Calculated properties

orthorhombic Na2MgCl4 (211) (Imma, no. 74) was studied in r2SCAN+rVV10, where its specific surface energy equals 0.29 J m-2.
Within r2SCAN meta-GGA, tetragonal WO3 (P-421m, no. 113) is found to have a heat of formation of -2.30 eV/atom. Measurements on WO3 (yellow, P21/c) find a formation enthalpy of -840 kJ/mol (298 K).
Within r2SCAN meta-GGA, orthorhombic MgRhSi (Pnma, no. 62) is found to have a cell volume per atom of 15.3 A^3/atom.
ZnAlAsS (Cc) was studied in r2SCAN meta-GGA, where its heat of formation equals -0.78 eV/atom.